At the DFT (PBEsol) level, ordered GaP<sub>0.4</sub>Sb<sub>0.6</sub> (I-4m2, no. 119) shows a lowest zone-centre optic mode frequency (negative when imaginary) of 44.64 cm-1.

At the r2SCAN meta-GGA level, Ba<sub>2</sub>GeS<sub>4</sub> (P2<sub>1</sub>/m, no. 11) shows a lowest zone-centre optic mode frequency (negative when imaginary) of 49.36 cm-1.

According to MACE-MPA-0 (machine-learned potential), ZrTaAlC (P-6m2, no. 187) has a lowest zone-centre optic mode frequency (negative when imaginary) of 57.25 cm-1.

At the r2SCAN meta-GGA level, HfPtCuZn (F-43m, no. 216) shows a lowest zone-centre optic mode frequency (negative when imaginary) of 97.87 cm-1.

At the PET-OMat-S (machine-learned potential) level, CdBe2S2Se (Imm2) shows a lowest zone-centre optic mode frequency (negative when imaginary) of 83.24 cm-1.

At the r²SCAN+rVV10 level, ordered MoS<sub>0.5</sub>Te<sub>1.5</sub> (P-3m1, no. 164) (biaxial ε<sub>∥</sub> = -1%, (0001) plane) shows a lowest zone-centre optic mode frequency (negative when imaginary) of 15.79 cm-1.

At the r2SCAN meta-GGA level, HgZn3Te4 (Amm2) shows a lowest zone-centre optic mode frequency (negative when imaginary) of 22.42 cm-1.

At the r2SCAN meta-GGA level, Ti<sub>2</sub>Ge<sub>2</sub>O<sub>7</sub> (C2/m, no. 12) (at the lattice parameters of Ti<sub>2</sub>Si<sub>2</sub>O<sub>7</sub>) (remark: doubtful: it relaxed to a cell whose proportions differ from the given one's by over 8%) shows a lowest zone-centre optic mode frequency (negative when imaginary) of -168.5 cm-1.